Calculated properties

Li3Sc(BO3)2 in P21/c, at 300 K
functional: r2SCAN
frequency below which heat is carried (50%): 82 cm-1
frequency below which heat is carried (90%): 186 cm-1